Within DFT-PBEsol, trigonal WMo$_{2}$N$_{3}$ (P$\bar{3}$m1, no. 164) is found to have a volume of 10 Å³ per atom.
orthorhombic magnesium silicon nitride (Pna2$_{1}$, no. 33) was studied in SevenNet-0+D3(BJ) (machine-learned potential), where its volume equals 11 Å³ per atom.